DFT results

compound & space group & case & theory & remark & substitution energy E_sub [eV] \\
\hline
CaC₆ & P6₃/mmc, no. 194 & Zr_Ca defect, site fraction 1/8 & PET-MAD-S 1.6 (machine-learned potential) & - & 2.26 \\
TiAl3-type Pd₃In & I4/mmm, no. 139 & Rh_Pd defect (site 2 of 2), site fraction 1/24 & HSE06 & doubtful: it includes the strain energy of another functional's geometry & 0.94 \\
Al₆AsSb₅ & Cm, no. 8 & P_Sb defect (site 4 of 5), site fraction 1/30 & PBEsol & - & -0.70 \\
Y4InSe3 & I4/mmm & P substituting for Se (site 2 of 2), 1 in 15 & r2SCAN & - & 0.29 \\
La₃Pt₂CuIn₃ & P31m, no. 157 & Sr_La defect, site fraction 1/9 & r2SCAN & - & 0.79 \\
K₂NaSbCl₆ & R3, no. 146 & Sr_K defect (site 2 of 2), site fraction 1/8 & r2SCAN & doubtful: a missing or small moment may come from starting with too little spin, or none & -0.11 \\
La3Ir2 & R-3 & Y substituting for La (14-fold site), 1 in 18 & rev-vdW-DF2 & doubtful: it includes the strain energy of another functional's geometry & -0.52 \\
Ba₂Bi & I4/mmm, no. 139 & Pb_Bi defect, site fraction 1/10 & r2SCAN & - & 0.89 \\
Fe₂Si & P3̄m1, no. 164 & Pb_Si defect, site fraction 1/12 & r2SCAN & doubtful & 3.89 \\
In₃AlAs₂Sb₂ & C2, no. 5 & Zn_Al defect, site fraction 1/5 & HSE06 & - & 0.92 \\
BaLa₂Te₄ & Cmcm, no. 63 & Sb_Te defect (next to 2 Ba and 2 La), site fraction 1/16 & HSE06 & - & 2.35 \\
Ti₄Mn₃Fe & P4/mmm, no. 123 & Zr_Ti defect (next to 8 Mn), site fraction 1/16 & SevenNet-0 (machine-learned potential) & - & 0.88 \\
CrGa₄ & R3̄m, no. 166 & Co_Cr defect, site fraction 1/5 & r2SCAN & - & 0.21 \\
hexagonal GaTe & - & Pb_Te defect, site fraction 1/16 & r²SCAN+rVV10 & doubtful & 2.29 \\
Sr₄SbAs & P4/mmm, no. 123 & Y_Sr defect, site fraction 1/16 & r²SCAN+D3(BJ)+SOC & doubtful: it includes the strain energy of another functional's geometry & 0.77 \\
hexagonal Mn3Ge & P63/mmc & W substituting for Ge, 1 in 6 & PBEsol & doubtful & 0.57 \\
La₄GeBiTe₂ & P2/m, no. 10 & Sb_Bi defect, site fraction 1/4 & PBEsol & - & -0.50 \\
NiV2Se6 & C2/m & S substituting for Se (site 2 of 3), 1 in 18 & HSE06+D3(BJ) & - & -0.43 \\
LiMnO₄ & Cmcm, no. 63 & Na_Li defect, site fraction 1/8 & PBEsol & - & 0.31 \\
D019 Ni₃Sn & - & Au_Sn defect, site fraction 1/6 & HSE06 & - & 1.80 \\
SrBi₂O₄ & C2/m, no. 12 & S_O defect (site 2 of 4), site fraction 1/16 & SevenNet-l3i5 (machine-learned potential) & doubtful: it includes the strain energy of another functional's geometry & 1.48 \\
CaZnF5 & C2/c & Hg substituting for Zn, 1 in 4 & PBEsol & - & 2.15 \\
NbCuAl₂ & P4/mmm, no. 123 & Zn_Cu defect, site fraction 1/8 & MACE-MPA-0 (machine-learned potential) & - & 0.12 \\
TaTi5O12 & C2/m & S substituting for O (site 2 of 5), 1 in 24 & r²SCAN+D3(BJ) & - & 4.65 \\
CsCl-type PdAl & - & Ni_Pd defect, site fraction 1/16 & MS0 & doubtful: it includes the strain energy of another functional's geometry & 0.81 \\
SnGe₂Si₇ & Imm2, no. 44 & Ga_Si defect (site 4 of 7), site fraction 1/35 & PET-OMat-S (machine-learned potential) & - & 0.09 \\
Ca₂SnO₄ & Pbam, no. 55 & B_Sn defect, site fraction 1/4 & PBEsol & - & 1.50 \\
Ga₄PAsSb₂ & I4̄, no. 82 & N_P defect, site fraction 1/4 & SevenNet-l3i5 (machine-learned potential) & - & 1.73 \\
CdPSe₂S & - & Sb_Se defect in a sheet, site fraction 1/12 & r2SCAN & doubtful & 1.77 \\
In₂GeGa₂Te₅ & Cm, no. 8 & Pb_Ga defect (site 2 of 2), site fraction 1/6 & r2SCAN & - & -0.36 \\
MgPd14Sb & P4/mmm & Cd substituting for Pd (site 1 of 5), 1 in 28 & BLYP & doubtful: it includes the strain energy of another functional's geometry & -1.17 \\
WMoPtAl₉ & P312, no. 149 & Zn_Al defect (site 4 of 4), site fraction 1/27 & BEEF-vdW & - & 0.25 \\